First-principles data

At the B3LYP-D4/C-PCM with no outer waters level, [Y(H2O)8]³⁺(aq) (CN = 8, square antiprismatic, total spin 0) shows a d_min(Y–OH2) of 2.389 Å and a longest Y–O(aqua) distance of 2.406 Å. According to rev-vdW-DF2, the band of the umbrella of CH3 bonded to Si (one mode per cell) at the reacting site after the step SiH3CH3(g) → SiH2CH3* + H* (at two bonded surface atoms (bare Si and bare Si)) on Si(110) covered with hydrogen except at the reacting site (A_cell = 1.3 nm²) (remark: the product may have lower forms) has an ω_harm of 1234 1/cm.